Computed values

According to DD-RSH-CAM, Pd on In's site in InAl3P4 (P-43m) (an ordered alloy) has a shortest Pd–P separation, defect charge +2 of 2.35 Å, a Pd dopant offset from the lattice site at q = +2 of 0.07 Å, a shortest Pd–P separation, defect charge +1 of 2.34 Å, a Pd dopant offset from the lattice site at q = +1 of 0.17 Å, a shortest Pd–P separation, defect charge -1 of 2.39 Å and a Pd dopant offset from the lattice site at q = -1 of 0.15 Å.